Computed values

- gaseous Pd(CO)⁻, doublet, anion of: carbonylpalladium: ωB97X-D3(BJ) Pd-C internuclear distance 1.834 Å